{"formula": "α-cristobalite SiO2(101) slab with 4.9 single Si–OH groups per square nanometer of surface", "case": "reaction O-H* + Ti(OtBu)4 → O-Ti(OtBu)3* + tBuOH (first ligand exchange), periodic cell with a 1.63 nm² cross section", "xc": "transition-state theory on HSE06-D3(BJ)//r²SCAN+rVV10", "remark": "r2SCAN+rVV10 missed its lab check on barriers", "log10 of the rate constant of crossing the barrier in s⁻¹ (from the adsorbed state, 100 °C)": 6.4, "log10 of the rate constant of crossing the barrier in s⁻¹ (from the adsorbed state, 200 °C)": 7.8, "log10 of the rate constant of crossing the barrier in s⁻¹ (from the adsorbed state, 300 °C)": 8.7, "log10 of the rate constant of crossing the barrier in s⁻¹ (from the adsorbed state, 400 °C)": 9.3}